Crystal & Space group & Functional & Result \\
\hline
VCoSe$_{4}$ & Cm, monoclinic & r2SCAN+rVV10 & magnitude of e²qQ/h at the V site 5.74 MHz; highest-frequency V NQR line 1.16 MHz \\
Cr$_{2}$CuBaO$_{8}$ & P$\bar{1}$, triclinic & r2SCAN+U & magnitude of e²qQ/h at the Cu site 109 MHz; highest-frequency Cu NQR line 54.4 MHz; zz component of the Cr electric-field-gradient tensor in its principal axis system 2.69 ×10²¹ V/m²; quadrupole asymmetry parameter for chromium 0.61; magnitude of e²qQ/h at the Cr site 9.77 MHz; highest-frequency Cr NQR line 5.18 MHz \\